Simulation summary

crystal	space group	system	theory	remark	isotropic component of the aluminum-27 hyperfine interaction [MHz]	²⁷Al anisotropic hyperfine constant b (A∥ = a + 2b) [MHz]
α-aluminum oxide	R-3c, no. 167	substitutional La impurity at the Al site neighboring a substitutional La impurity at the Al site (LaAl–LaAl), charge +1, spin 1/2, about C1 symmetry, nucleus: Al with 6 O at 1.81 to 1.97 Å, 1.97 Å from the atom with the most spin	r²SCAN on HSE06 geometries	the isotropic part lacks core polarization	-8.63	1.79
2H-aluminum nitride	-	substitutional Mn impurity at the Al site (MnAl), charge 0, spin 2, about C3v symmetry, nucleus: Al with 4 N at 1.89 to 1.90 Å, 4.35 Å from the atom with the most spin, mean of 3 alike	HSE06	the isotropic part lacks core polarization	0.04	0.25